Simulation summary

[ωB97M-V/C-PCM//B3LYP-D4] aqueous Ge(OH)3-OGeH3 + HF reaction (Ge–O cleavage, GeO2 cluster model), microsolvated by 3 extra waters, 1 mol/L etchant, associative route (remark: this method missed its lab check): Gibbs energy of the reactant complex relative to the separated reactants (25 °C) = 23.9 kJ/mol, Gibbs energy of the first transition state relative to the separated reactants (Ge-F forms and 2 H transfers, 25 °C) = 49.4 kJ/mol, Gibbs energy of the first intermediate relative to the separated reactants (adduct, 25 °C) = 14.8 kJ/mol, Gibbs energy of the second intermediate relative to the separated reactants (adduct, 25 °C) = 0.9 kJ/mol, Gibbs energy of the third transition state relative to the separated reactants (Ge-O breaks, 25 °C) = 21.9 kJ/mol, Gibbs energy of the product complex relative to the separated reactants (25 °C) = 19.7 kJ/mol
[ωB97M-V/SMD//B3LYP-D4] oxidation of the Si-Si bond in the silicon cluster model Si(OH)3-SiH3 by H2O2 in aqueous solution, 1 further explicit water, etchant at 1 mol/L, multistep oxidation (remark: this method missed its lab check): Gibbs energy of the reactant complex relative to the separated reactants (25 °C) = 23.4 kJ/mol, Gibbs energy of the first transition state relative to the separated reactants (Si-O forms and 2 H transfers, 25 °C) = 107.7 kJ/mol, Gibbs energy of the intermediate relative to the separated reactants (adduct, 25 °C) = 54.2 kJ/mol, Gibbs energy of the second transition state relative to the separated reactants (Si-O forms, Si-Si breaks, O-O breaks and H transfer, 25 °C) = 96.3 kJ/mol, Gibbs energy of the product complex relative to the separated reactants (25 °C) = -532.9 kJ/mol
[r2SCAN-D4/SMD//B3LYP-D4] OH⁻-mediated Si–Sn bond scission in the SiGeSn model cluster SiF3-SnH3 in water, microsolvated by 3 extra waters, 1 mol/L etchant, associative route (remark: this method missed its lab check): Gibbs energy of the reactant complex relative to the separated reactants (25 °C) = 33.3 kJ/mol, Gibbs energy of the first intermediate relative to the separated reactants (adduct, 25 °C) = -67.8 kJ/mol, Gibbs energy of the second transition state relative to the separated reactants (Si-Sn breaks, 25 °C) = -56.0 kJ/mol, Gibbs energy of the second intermediate relative to the separated reactants (with the bond broken and a new group on the center, 25 °C) = -83.7 kJ/mol, Gibbs energy of the third transition state relative to the separated reactants (Si-O forms, 25 °C) = -76.5 kJ/mol, Gibbs energy of the third intermediate relative to the separated reactants (with the bond broken and a new group on the center, 25 °C) = -92.2 kJ/mol
[ωB97M-V/C-PCM//B3LYP-D4] the aqueous cleavage of the Si-Si bond of SiH2(OH)-Si(SiH3)3 (a cluster model of silicon) by HF, 3 further explicit waters, etchant at 1 mol/L, associative path (remark: this method missed its lab check): Gibbs energy of the reactant complex relative to the separated reactants (25 °C) = 23.5 kJ/mol, Gibbs energy of the first transition state relative to the separated reactants (Si-F forms and 2 H transfers, 25 °C) = 65.3 kJ/mol, Gibbs energy of the first intermediate relative to the separated reactants (adduct, 25 °C) = 59.4 kJ/mol, Gibbs energy of the second intermediate relative to the separated reactants (with the bond broken and a new group on the center, 25 °C) = 51.2 kJ/mol, Gibbs energy of the product complex relative to the separated reactants (25 °C) = -84.1 kJ/mol
[DLPNO-CCSD(T)/CBS//B3LYP-D4 plus ωB97M-V/SMD solvation] the aqueous cleavage of the Si-H bond of Si(SiH3)3-H (a cluster model of silicon) by HCl, 3 further explicit waters, etchant at 1 mol/L, its parts already together, direct path with no adduct (remark: this method missed its lab check): Gibbs energy of the reactant complex relative to the separated reactants (25 °C) = 31.7 kJ/mol, Gibbs energy of the transition state relative to the separated reactants (Si-Cl forms, Si-H breaks and H transfer, 25 °C) = 107.1 kJ/mol, Gibbs energy of the product complex relative to the separated reactants (25 °C) = -9.4 kJ/mol
[ωB97M-V/SMD//B3LYP-D4] aqueous cleavage of the Zn-O bond of Zn(OH)(H2O)2-OSn(OH)3 (a cluster model of an oxide of In, Ga, Zn or Sn, such as IGZO or ITO) by water, microsolvated by 3 additional waters, hydrolysis in pure water (remark: this method missed its lab check; includes the metal's uptake of water; the metal may hold too few waters; forms with a further bridge, which can be much lower, were left out): Gibbs energy of the reactant complex relative to the separated reactants (25 °C) = -68.7 kJ/mol, Gibbs energy of the transition state relative to the separated reactants (Zn-O breaks, 25 °C) = -44.4 kJ/mol, Gibbs energy of the product complex relative to the separated reactants (25 °C) = -59.2 kJ/mol
[PBE0-D3(BJ)/SMD//B3LYP-D4] the aqueous cleavage of the Si-N bond of Si(OSi(OH)3)(OH)2-NHSiH3 (a cluster model of nitride with silica on it) by HF2⁻, 3 further explicit waters, etchant at 1 mol/L, associative path (remark: this method missed its lab check): Gibbs energy of the reactant complex relative to the separated reactants (25 °C) = 0.2 kJ/mol, Gibbs energy of the first transition state relative to the separated reactants (Si-F forms, 25 °C) = 41.4 kJ/mol, Gibbs energy of the first intermediate relative to the separated reactants (adduct, 25 °C) = 18.8 kJ/mol, Gibbs energy of the second transition state relative to the separated reactants (2 H transfers, 25 °C) = 37.8 kJ/mol, Gibbs energy of the second intermediate relative to the separated reactants (adduct, 25 °C) = -13.5 kJ/mol, Gibbs energy of the third transition state relative to the separated reactants (Si-N breaks, 25 °C) = 0.1 kJ/mol
[r2SCAN-D4/SMD//B3LYP-D4] aqueous Sc(OH)2(H2O)-NHSc(OH)2(H2O) + HF reaction (Sc–N cleavage, ScN cluster model), explicit solvation by 3 further H2O, 1 mol dm⁻³ etchant, mechanism in which the metal first coordinates the new ligand (remark: this method missed its lab check; includes the metal's uptake of water; the metal may hold too few waters; forms with a further bridge, which can be much lower, were left out): Gibbs energy of the reactant complex relative to the separated reactants (25 °C) = -91.4 kJ/mol, Gibbs energy of the first transition state relative to the separated reactants (Sc-F forms, 25 °C) = -47.4 kJ/mol, Gibbs energy of the intermediate relative to the separated reactants (with the bond whole and a new group other than water on the metal, 25 °C) = -112.0 kJ/mol, Gibbs energy of the second transition state relative to the separated reactants (Sc-N breaks and H transfer, 25 °C) = -55.5 kJ/mol, Gibbs energy of the product complex relative to the separated reactants (25 °C) = -150.3 kJ/mol
[ωB97M-V/C-PCM//B3LYP-D4] aqueous cleavage of the Si-Cl bond of Si(OSiH3)3-Cl (a cluster model of SiO2 with leftover Cl) by water, direct mechanism in pure water, no adduct, 3 extra explicit H2O (remark: this method missed its lab check): Gibbs energy of the reactant complex relative to the separated reactants (25 °C) = 31.5 kJ/mol, Gibbs energy of the transition state relative to the separated reactants (Si-O forms, Si-Cl breaks and 2 H transfers, 25 °C) = 47.7 kJ/mol, Gibbs energy of the product complex relative to the separated reactants (25 °C) = -6.9 kJ/mol
[ωB97M-V/SMD//B3LYP-D4] aqueous Si–O scission in a SiF3-OSi(OH)3 cluster used to model SiO2 (H2O as the attacking species, ethylenediamine as the promoter), microsolvated by 3 extra waters, 1 mol/L etchant, associative route (remark: this method missed its lab check): Gibbs energy of the reactant complex relative to the separated reactants (25 °C) = -7.2 kJ/mol, Gibbs energy of the first transition state relative to the separated reactants (Si-O forms, 25 °C) = 4.2 kJ/mol, Gibbs energy of the first intermediate relative to the separated reactants (adduct, 25 °C) = -10.1 kJ/mol, Gibbs energy of the second transition state relative to the separated reactants (2 H transfers, 25 °C) = -1.0 kJ/mol, Gibbs energy of the second intermediate relative to the separated reactants (adduct, 25 °C) = -65.6 kJ/mol, Gibbs energy of the third transition state relative to the separated reactants (Si-O forms and H transfer, 25 °C) = -29.4 kJ/mol
[PBE0-D3(BJ)/SMD//B3LYP-D4] aqueous cleavage of the Si-Si bond of SiH2(OH)-SiH2CH3 (a cluster model of carbon-doped silicon) by water, direct mechanism in pure water, no adduct, 3 extra explicit H2O (remark: this method missed its lab check): Gibbs energy of the reactant complex relative to the separated reactants (25 °C) = 10.1 kJ/mol, Gibbs energy of the transition state relative to the separated reactants (Si-O forms, Si-Si breaks and 4 H transfers, 25 °C) = 130.0 kJ/mol, Gibbs energy of the product complex relative to the separated reactants (25 °C) = -72.5 kJ/mol
[ωB97M-V/C-PCM//B3LYP-D4] aqueous cleavage of the Si-O bond of Si(CH3)3-OSiH3 (a cluster model of a low-k organosilicate) by water (helped by H2PO4⁻), with 3 extra water molecules treated explicitly, 1 mol L⁻¹ etchant, direct pathway involving no adduct (remark: this method missed its lab check): Gibbs energy of the reactant complex relative to the separated reactants (25 °C) = 27.3 kJ/mol, Gibbs energy of the transition state relative to the separated reactants (Si-O forms, Si-O breaks and 4 H transfers, 25 °C) = 151.2 kJ/mol, Gibbs energy of the product complex relative to the separated reactants (25 °C) = 34.6 kJ/mol
[PBE0-D3(BJ)/SMD//B3LYP-D4] Si–O bond-breaking reaction between HF and the borosilicate glass model anion SiF3-OB(OH)3⁻ under aqueous conditions, microsolvated by 3 extra waters, 1 mol/L etchant, associative route (remark: this method missed its lab check): Gibbs energy of the reactant complex relative to the separated reactants (25 °C) = 4.4 kJ/mol, Gibbs energy of the first transition state relative to the separated reactants (Si-F forms, 25 °C) = 18.5 kJ/mol, Gibbs energy of the first intermediate relative to the separated reactants (adduct, 25 °C) = -14.5 kJ/mol, Gibbs energy of the second transition state relative to the separated reactants (H transfer, 25 °C) = 2.5 kJ/mol, Gibbs energy of the second intermediate relative to the separated reactants (adduct, 25 °C) = 1.3 kJ/mol, Gibbs energy of the third transition state relative to the separated reactants (Si-O forms, 25 °C) = 13.6 kJ/mol
[r2SCAN-D4/SMD//B3LYP-D4] Si–N bond rupture upon H3PO4 attack on the silicon nitride model compound Si(NH2)2F-NHSiH3 in aqueous media, no further explicit waters, etchant at 1 mol/L, associative path (remark: this method missed its lab check): Gibbs energy of the reactant complex relative to the separated reactants (25 °C) = -13.2 kJ/mol, Gibbs energy of the first transition state relative to the separated reactants (Si-O forms, 25 °C) = -4.4 kJ/mol, Gibbs energy of the first intermediate relative to the separated reactants (adduct, 25 °C) = -52.3 kJ/mol, Gibbs energy of the second transition state relative to the separated reactants (H transfer, 25 °C) = -42.8 kJ/mol, Gibbs energy of the second intermediate relative to the separated reactants (adduct, 25 °C) = -58.0 kJ/mol, Gibbs energy of the third transition state relative to the separated reactants (Si-N breaks, 25 °C) = -24.8 kJ/mol
[ωB97M-V/C-PCM//B3LYP-D4] OH⁻-mediated Ga–As bond scission in the GaAs model cluster Ga(OH)2(H2O)-AsH2 in water, 1 further explicit water, etchant at 1 mol/L, hydrolysis (remark: this method missed its lab check; includes the metal's uptake of water; the metal may hold too few waters; with so few waters the separated reactants lie too high, so the etchant seems too reactive): Gibbs energy of the reactant complex relative to the separated reactants (25 °C) = -98.8 kJ/mol, Gibbs energy of the first transition state relative to the separated reactants (Ga-O forms and Ga-As breaks, 25 °C) = -12.3 kJ/mol, Gibbs energy of the intermediate relative to the separated reactants (with the bond broken and no new group other than water on the metal, 25 °C) = -28.6 kJ/mol, Gibbs energy of the product complex relative to the separated reactants (25 °C) = -79.9 kJ/mol
[ωB97M-V/SMD//B3LYP-D4] oxidative reaction between the HO2⁻ ion and the Ge–H bond of GeH2(SiH3)–H (model cluster for SiGe) in aqueous medium, one-step oxidation, [etchant] = 1 M, 3 extra explicit H2O (remark: this method missed its lab check): Gibbs energy of the reactant complex relative to the separated reactants (25 °C) = 31.2 kJ/mol, Gibbs energy of the product complex relative to the separated reactants (25 °C) = -331.7 kJ/mol
[r2SCAN-D4/SMD//B3LYP-D4] the aqueous cleavage of the Si-Si bond of SiH2-Si on an edge of a ten-atom cage cut from silicon and capped with H, as on a (100) face (a cluster model of silicon) by HF2⁻, 3 further explicit waters, etchant at 1 mol/L, associative path (remark: this method missed its lab check): Gibbs energy of the reactant complex relative to the separated reactants (25 °C) = 25.9 kJ/mol, Gibbs energy of the first transition state relative to the separated reactants (Si-F forms and 2 H transfers, 25 °C) = 64.2 kJ/mol, Gibbs energy of the first intermediate relative to the separated reactants (adduct, 25 °C) = 49.9 kJ/mol, Gibbs energy of the second intermediate relative to the separated reactants (with the bond broken and a new group on the center, 25 °C) = 81.0 kJ/mol, Gibbs energy of the third transition state relative to the separated reactants (H transfer, 25 °C) = 75.5 kJ/mol, Gibbs energy of the product complex relative to the separated reactants (25 °C) = -39.0 kJ/mol
[PBE0-D3(BJ)/SMD//B3LYP-D4] the aqueous oxidation of the Si-Si bond of Si(SiH3)2F-SiH3 (a cluster model of silicon) by H2O2, 3 further explicit waters, etchant at 1 mol/L, multistep oxidation (remark: this method missed its lab check): Gibbs energy of the reactant complex relative to the separated reactants (25 °C) = 31.5 kJ/mol, Gibbs energy of the intermediate relative to the separated reactants (adduct, 25 °C) = 50.3 kJ/mol, Gibbs energy of the second transition state relative to the separated reactants (Si-O forms, Si-Si breaks, O-O breaks and H transfer, 25 °C) = 64.4 kJ/mol, Gibbs energy of the product complex relative to the separated reactants (25 °C) = -468.9 kJ/mol
[PBE0-D3(BJ)/SMD//B3LYP-D4] aqueous reaction of water with the TiO2 model cluster Ti(OH)3-OTi(OH)3 that breaks the Ti–O bond, microsolvated by 3 additional waters, hydrolysis in pure water (remark: this method missed its lab check; includes the metal's uptake of water; the metal may hold too few waters; forms with a further bridge, which can be much lower, were left out): Gibbs energy of the reactant complex relative to the separated reactants (25 °C) = -4.2 kJ/mol, Gibbs energy of the transition state relative to the separated reactants (Ti-O breaks, 25 °C) = 42.9 kJ/mol, Gibbs energy of the product complex relative to the separated reactants (25 °C) = 27.2 kJ/mol
[ωB97M-V/SMD//B3LYP-D4] the aqueous cleavage of the Si-Ge bond of Si(SiH3)2(OH)-GeH3 (a cluster model of SiGe) by F⁻, 3 further explicit waters, etchant at 1 mol/L, associative path (remark: this method missed its lab check): Gibbs energy of the reactant complex relative to the separated reactants (25 °C) = 17.1 kJ/mol, Gibbs energy of the first transition state relative to the separated reactants (Si-F forms, 25 °C) = 46.0 kJ/mol, Gibbs energy of the first intermediate relative to the separated reactants (adduct, 25 °C) = 25.1 kJ/mol, Gibbs energy of the second intermediate relative to the separated reactants (with the bond broken and a new group on the center, 25 °C) = 25.8 kJ/mol, Gibbs energy of the third transition state relative to the separated reactants (H transfer, 25 °C) = 45.7 kJ/mol, Gibbs energy of the product complex relative to the separated reactants (25 °C) = -41.2 kJ/mol
[r2SCAN-D4/SMD//B3LYP-D4] the aqueous oxidation of the Ge-Si bond of GeH(SiH3)(OH)-SiH3 (a cluster model of SiGe) by H2O2, 3 further explicit waters, etchant at 1 mol/L, multistep oxidation (remark: this method missed its lab check): Gibbs energy of the reactant complex relative to the separated reactants (25 °C) = 13.5 kJ/mol, Gibbs energy of the first transition state relative to the separated reactants (Si-O forms and 2 H transfers, 25 °C) = 63.6 kJ/mol, Gibbs energy of the first intermediate relative to the separated reactants (with the bond whole, 25 °C) = 57.5 kJ/mol, Gibbs energy of the second transition state relative to the separated reactants (Ge-Si breaks, 25 °C) = 69.1 kJ/mol, Gibbs energy of the second intermediate relative to the separated reactants (with the bond broken and nothing in its place, 25 °C) = 50.9 kJ/mol, Gibbs energy of the third transition state relative to the separated reactants (Ge-O forms and O-O breaks, 25 °C) = 61.5 kJ/mol
[ωB97M-V/SMD//B3LYP-D4] aqueous Ga(OH)2(H2O)-NH2 + HBr reaction (Ga–N cleavage, GaN cluster model), microsolvated by 3 additional H2O, c(preassociated etchant) = 1 mol/L, entering ligand first adds to the metal center (remark: this method missed its lab check; includes the metal's uptake of water; the metal may hold too few waters): Gibbs energy of the reactant complex relative to the separated reactants (25 °C) = -17.9 kJ/mol, Gibbs energy of the first transition state relative to the separated reactants (Ga-Br forms, 25 °C) = -13.9 kJ/mol, Gibbs energy of the intermediate relative to the separated reactants (with the bond whole and a new group other than water on the metal, 25 °C) = -25.9 kJ/mol, Gibbs energy of the second transition state relative to the separated reactants (Ga-N breaks, 25 °C) = 13.7 kJ/mol, Gibbs energy of the product complex relative to the separated reactants (25 °C) = -30.7 kJ/mol
[PBE0-D3(BJ)/SMD//B3LYP-D4] HF2⁻-mediated Si–O bond scission in the SiO2 model cluster SiF3-OSi(OH)F2 in water, microsolvated by 3 extra waters, 1 mol/L etchant, associative route (remark: this method missed its lab check): Gibbs energy of the reactant complex relative to the separated reactants (25 °C) = 10.4 kJ/mol, Gibbs energy of the first transition state relative to the separated reactants (Si-F forms and 2 H transfers, 25 °C) = 11.2 kJ/mol, Gibbs energy of the first intermediate relative to the separated reactants (adduct, 25 °C) = -37.7 kJ/mol, Gibbs energy of the second transition state relative to the separated reactants (Si-F forms and H transfer, 25 °C) = -14.6 kJ/mol, Gibbs energy of the second intermediate relative to the separated reactants (adduct, 25 °C) = -37.6 kJ/mol, Gibbs energy of the third transition state relative to the separated reactants (Si-O breaks and H transfer, 25 °C) = -37.9 kJ/mol
[DLPNO-CCSD(T)/CBS//B3LYP-D4 plus ωB97M-V/SMD solvation] Si–O bond cleavage in Si(NH2)(OH)2-OSiH3 (silicon oxynitride cluster model) by H2O in aqueous solution, associative mechanism, in pure water, 3 extra water molecules treated explicitly (remark: this method missed its lab check): Gibbs energy of the reactant complex relative to the separated reactants (25 °C) = 11.8 kJ/mol, Gibbs energy of the first transition state relative to the separated reactants (Si-O forms and 2 H transfers, 25 °C) = 63.0 kJ/mol, Gibbs energy of the intermediate relative to the separated reactants (adduct, 25 °C) = -8.7 kJ/mol, Gibbs energy of the second transition state relative to the separated reactants (Si-O breaks, 25 °C) = 67.6 kJ/mol, Gibbs energy of the product complex relative to the separated reactants (25 °C) = 13.5 kJ/mol